Calculated properties

| Crystal | Symmetry | Functional | Theoretical bandgap energy [eV] |
|---|---|---|---|
| Bi1 F7 Rb1 Sb1 | P21 | hybrid DFT (HSE06) | 5.81 |